gaseous NbS2, name: niobium disulfide | ωB97X-D3(BJ) | harmonic wavenumber (mode 1 of 3 in ascending order): 177 cm-1 | harmonic wavenumber (mode 2 of 3 in ascending order): 586 cm-1 | harmonic wavenumber (mode 3 of 3 in ascending order): 591 cm-1
Al7BN8 in Cm, Al-site Mo, ordered alloy, 4-fold N-coordinated 4b site, mean host bond length 1.90 Å, pure-element chemical potentials | rev-vdW-DF2 with HSE06 band edges (remark: not checked against measurements) | formation energy with Fermi level in mid gap: 4.52 eV | most stable charge with Fermi level in mid gap: 1 e
the reaction TaBr5(g) + Si2Cl6(g) + 11/2 H2(g) → TaSi2(s) + 5 HBr(g) + 6 HCl(g) | ωB97M-V with measured sublimation enthalpies and rev-vdW-DF2's formation energy of the solid (remark: this method missed its lab check) | reaction enthalpy at 298 K: 5.99 eV
gas-phase ion-pair formation e⁻ + HfCp2 → HfCp⁺ + Cp⁻ + e⁻ | PBE0-D3(BJ)//ωB97X-D3(BJ) (remark: not checked against measurements; a ground state's spin is unsure) | thermochemical threshold energy at 0 K: 8.82 eV
the gas-phase addition MoO2(acac)2 + H2 → Mo(acac)2(OH)2, acac: acetylacetonate | PW6B95-D3(BJ)//ωB97X-D3(BJ) (remark: not checked against measurements) | activation enthalpy at 298 K (from separated reactants, singlet path): 176.1 kJ/mol
SiMe2(NMe2)2 adsorbed on amorphous InGaZnO4 with 6.9 OH per nm², coverage 0.86 × 10¹⁴ cm⁻², molecular state | ωB97M-V//r2SCAN+rVV10 (remark: not checked against measurements; one small patch, and a learned potential made the glass; the surface is metastable, as it has a lower form; a bond of the surface opens) | adsorption energy (negative if bound): -1.25 eV
an extra Mo atom in hydrogenated amorphous silicon carbide (SiC:H) with 42% H, charge 0, mean over cells' lowest sites | DFT (r2SCAN) (remark: this method missed its lab check; the glass is a bond-switching model) | distance from Mo to its nearest atom: 1.70 Å
wurtzite-type Al0.75Sc0.25N with yttrium substituted on 12.5% of the cation sites, no applied stress, one SQS realization with cell contents Al30Sc12Y6N48 | r2SCAN+rVV10 (remark: this method missed its lab check) | optical permittivity perpendicular to c: 5.13 | optical permittivity along c: 5.35